{"compound": "amorphous multicomponent oxide with In, Ga and Zn cations in a mole ratio of 1:4:1", "system": "H atom (neighbours Zn at 1.70 Å (which has 3 O), Ga at 1.80 Å (3 O); nearest O at 2.45 and 2.62 Å) at an O vacancy holding one H (charge -1; as H on metal; the missing O was bonded to 2 Ga and 1 Zn; nearest metals Ga at 1.3 Å, Ga at 1.7 Å, Zn at 2.1 Å, Ga at 3.0 Å and Ga at 3.5 Å)", "method": "HSE06 on r²SCAN geometries", "remark": "such values missed their lab check, which had only other elements; a learned potential made the glass; metals trap two of the electrons, and in HSE06 such forms are almost never as stable as charge +1", "²H quadrupolar coupling constant (C_Q) [MHz]": 0.050, "quadrupolar asymmetry parameter ηQ": 0.57}
{"compound": "amorphous ternary oxide containing indium and gallium in a mole ratio of 1 to 5", "system": "H atom (of a hydroxyl; nearest O at 0.996 and 1.62 Å; its O has Ga at 1.92 Å (which has 4 O), In at 2.24 Å (5 O)) at interstitial H (charge -1; as a hydroxyl; nearest metals Ga at 2.6 Å, In at 2.7 Å, Ga at 2.8 Å, Ga at 2.9 Å and Ga at 3.2 Å)", "method": "LAK on r²SCAN geometries", "remark": "such values missed their lab check, which had only other elements; a learned potential made the glass; metals trap two of the electrons, and in HSE06 such forms are almost never as stable as charge +1; includes a lasting rearrangement of the glass", "²H quadrupolar coupling constant (C_Q) [MHz]": 0.198, "quadrupolar asymmetry parameter ηQ": 0.11}
{"compound": "amorphous ternary oxide containing gallium and zinc in a mole ratio of 2 to 1", "system": "H atom (of a hydroxyl; nearest O at 1.015 and 1.61 Å; its O has Ga at 1.88 Å (which has 4 O), Ga at 1.88 Å (4 O)) at interstitial H (charge +1; as a hydroxyl; nearest metals Ga at 2.4 Å, Ga at 2.6 Å, Zn at 2.6 Å, Ga at 2.6 Å and Zn at 3.2 Å)", "method": "HSE06 on r²SCAN geometries", "remark": "such values missed their lab check, which had only other elements; a learned potential made the glass", "²H quadrupolar coupling constant (C_Q) [MHz]": 0.162, "quadrupolar asymmetry parameter ηQ": 0.12}
{"compound": "amorphous ternary oxide containing gallium and zinc in a mole ratio of 1 to 5", "system": "H atom (of a hydroxyl; nearest O at 0.977 and 1.91 Å; its O has Zn at 1.98 Å (which has 4 O), Zn at 2.07 Å (5 O), Zn at 2.40 Å (5 O)) at interstitial H (charge +1; as a hydroxyl; nearest metals Zn at 2.4 Å, Zn at 2.5 Å, Zn at 2.6 Å, Zn at 2.8 Å and Zn at 2.8 Å)", "method": "LAK on r²SCAN geometries", "remark": "such values missed their lab check, which had only other elements; a learned potential made the glass", "²H quadrupolar coupling constant (C_Q) [MHz]": 0.257, "quadrupolar asymmetry parameter ηQ": 0.03}
{"compound": "amorphous ternary oxide containing gallium and zinc in a mole ratio of 1 to 1", "system": "H atom (of a hydroxyl; nearest O at 0.983 and 1.73 Å; its O has Ga at 2.02 Å (which has 6 O), Zn at 2.11 Å (3 O), Zn at 2.12 Å (4 O)) at interstitial H (charge -1; as a hydroxyl; nearest metals Zn at 2.2 Å, Zn at 2.3 Å, Ga at 2.4 Å, Ga at 2.5 Å and Zn at 2.6 Å)", "method": "HSE06 on r²SCAN geometries", "remark": "such values missed their lab check, which had only other elements; a learned potential made the glass; metals trap two of the electrons; includes a lasting rearrangement of the glass", "²H quadrupolar coupling constant (C_Q) [MHz]": 0.232, "quadrupolar asymmetry parameter ηQ": 0.07}
{"compound": "amorphous InGaZnO4 (cooled at 3 K/ps)", "system": "H atom (neighbours Zn at 1.62 Å (which has 3 O), In at 2.11 Å (6 O); nearest O at 2.48 and 2.64 Å) at an O vacancy with one H 2.2 Å away (charge -1; as H on metal; the missing O was bonded to 2 Ga and 1 Zn; the metals nearest to the vacant site are Ga at 1.6 Å, Ga at 1.6 Å, Zn at 2.1 Å, Ga at 3.2 Å and Zn at 3.4 Å)", "method": "HSE06 on r²SCAN geometries", "remark": "such values missed their lab check, which had only other elements; a learned potential made the glass; metals trap two of the electrons, and in HSE06 such forms are almost never as stable as charge +1", "²H quadrupolar coupling constant (C_Q) [MHz]": 0.046, "quadrupolar asymmetry parameter ηQ": 0.41}
{"compound": "amorphous multicomponent oxide with In, Ga and Zn cations in a mole ratio of 3:2:1", "system": "H atom (neighbours In at 1.77 Å (which has 5 O), Ga at 1.87 Å (4 O); nearest O at 2.42 and 2.43 Å; H at 2.13 Å) at an O vacancy holding two H (charge 0; as two H on metals; the missing O was bonded to 3 In and 1 Ga; nearest metals In at 2.1 Å, Ga at 2.2 Å, In at 2.4 Å, In at 2.4 Å and Ga at 3.7 Å)", "method": "HSE06 on r²SCAN geometries", "remark": "such values missed their lab check, which had only other elements; a learned potential made the glass", "²H quadrupolar coupling constant (C_Q) [MHz]": 0.076, "quadrupolar asymmetry parameter ηQ": 0.11}
{"compound": "amorphous In-Ga oxide (In:Ga = 2:1)", "system": "H atom (of a hydroxyl; nearest O at 0.991 and 1.75 Å; its O has In at 2.16 Å (which has 6 O), In at 2.27 Å (6 O), In at 2.32 Å (6 O)) at interstitial H (charge -1; as a hydroxyl; nearest metals In at 2.5 Å, In at 2.7 Å, In at 2.7 Å, In at 2.7 Å and In at 2.8 Å)", "method": "r2SCAN", "remark": "such values missed their lab check, which had only other elements; a learned potential made the glass; metals trap two of the electrons, and in HSE06 such forms are almost never as stable as charge +1; includes a lasting rearrangement of the glass", "²H quadrupolar coupling constant (C_Q) [MHz]": 0.213, "quadrupolar asymmetry parameter ηQ": 0.06}
{"compound": "amorphous In-Zn oxide (In:Zn = 5:1)", "system": "H atom (neighbours In at 1.79 Å (which has 4 O), In at 2.24 Å (4 O); nearest O at 2.54 and 2.77 Å) at an O vacancy holding one H (charge +1; as H on metal; the missing O was bonded to 4 In; nearest metals In at 2.0 Å, In at 2.4 Å, In at 2.4 Å, In at 2.9 Å and In at 3.4 Å)", "method": "r2SCAN", "remark": "such values missed their lab check, which had only other elements; a learned potential made the glass", "²H quadrupolar coupling constant (C_Q) [MHz]": 0.063, "quadrupolar asymmetry parameter ηQ": 0.02}
{"compound": "amorphous ternary oxide containing gallium and zinc in a mole ratio of 1 to 2", "system": "H atom (of a hydroxyl; nearest O at 1.005 and 1.72 Å; its O has Ga at 1.94 Å (which has 4 O), Zn at 2.04 Å (4 O), Zn at 2.18 Å (2 O)) at interstitial H (charge -1; as a hydroxyl; nearest metals Ga at 2.5 Å, Zn at 2.6 Å, Zn at 2.7 Å, Zn at 2.8 Å and Ga at 2.8 Å)", "method": "HSE06 on r²SCAN geometries", "remark": "such values missed their lab check, which had only other elements; a learned potential made the glass; metals trap two of the electrons, and in HSE06 such forms are almost never as stable as charge +1", "²H quadrupolar coupling constant (C_Q) [MHz]": 0.185, "quadrupolar asymmetry parameter ηQ": 0.04}
{"compound": "amorphous ternary oxide containing gallium and zinc in a mole ratio of 5 to 1", "system": "H atom (neighbours Ga at 1.53 Å (which has 3 O); nearest O at 2.49 and 2.75 Å) at an O vacancy holding one H (charge +1; as H on metal; the missing O was bonded to 3 Ga; nearest metals Ga at 1.7 Å, Ga at 2.7 Å, Ga at 2.8 Å, Ga at 3.1 Å and Ga at 3.4 Å)", "method": "r2SCAN", "remark": "such values missed their lab check, which had only other elements; a learned potential made the glass", "²H quadrupolar coupling constant (C_Q) [MHz]": 0.084, "quadrupolar asymmetry parameter ηQ": 0.08}
{"compound": "amorphous In-Zn oxide (In:Zn = 2:1)", "system": "H atom (of a hydroxyl; nearest O at 0.995 and 1.73 Å; its O has Zn at 2.06 Å (which has 4 O), In at 2.19 Å (6 O)) at interstitial H (charge -1; as a hydroxyl; nearest metals Zn at 2.4 Å, In at 2.8 Å, In at 2.9 Å, In at 3.0 Å and In at 3.1 Å)", "method": "LAK on r²SCAN geometries", "remark": "such values missed their lab check, which had only other elements; a learned potential made the glass; metals trap two of the electrons, and in HSE06 such forms are almost never as stable as charge +1", "²H quadrupolar coupling constant (C_Q) [MHz]": 0.206, "quadrupolar asymmetry parameter ηQ": 0.03}
{"compound": "amorphous multicomponent oxide with In, Ga and Zn cations in a mole ratio of 2:1:1", "system": "H atom (of a hydroxyl; nearest O at 0.977 and 1.73 Å; its O has Ga at 1.91 Å (which has 5 O), Zn at 2.15 Å (4 O)) at interstitial H (charge -1; as a hydroxyl; nearest metals Ga at 2.4 Å, In at 2.5 Å, Ga at 2.7 Å, Zn at 2.7 Å and In at 2.7 Å)", "method": "r2SCAN", "remark": "such values missed their lab check, which had only other elements; a learned potential made the glass; metals trap two of the electrons, and in HSE06 such forms are almost never as stable as charge +1; includes a lasting rearrangement of the glass", "²H quadrupolar coupling constant (C_Q) [MHz]": 0.241, "quadrupolar asymmetry parameter ηQ": 0.07}
{"compound": "amorphous In-Ga-Zn oxide (In:Ga:Zn = 3:1:1)", "system": "H atom (neighbours Ga at 1.76 Å (which has 5 O), In at 1.88 Å (4 O); nearest O at 2.47 and 2.50 Å) at interstitial H (charge -1; as H on metal; nearest metals Ga at 1.8 Å, In at 1.9 Å, Zn at 3.0 Å, In at 3.4 Å and In at 3.4 Å)", "method": "r2SCAN", "remark": "such values missed their lab check, which had only other elements; a learned potential made the glass; usually not the lowest form at this charge", "²H quadrupolar coupling constant (C_Q) [MHz]": 0.061, "quadrupolar asymmetry parameter ηQ": 0.23}
{"compound": "amorphous multicomponent oxide with In, Ga and Zn cations in a mole ratio of 2:1:2", "system": "H atom (of a hydroxyl; nearest O at 0.992 and 1.73 Å; its O has Zn at 1.92 Å (which has 4 O), In at 2.46 Å (4 O), In at 2.59 Å (6 O)) at interstitial H (charge -1; as a hydroxyl; nearest metals Zn at 2.5 Å, In at 2.8 Å, In at 3.0 Å, In at 3.1 Å and Zn at 3.2 Å)", "method": "r2SCAN", "remark": "such values missed their lab check, which had only other elements; a learned potential made the glass; metals trap two of the electrons, and in HSE06 such forms are almost never as stable as charge +1", "²H quadrupolar coupling constant (C_Q) [MHz]": 0.215, "quadrupolar asymmetry parameter ηQ": 0.05}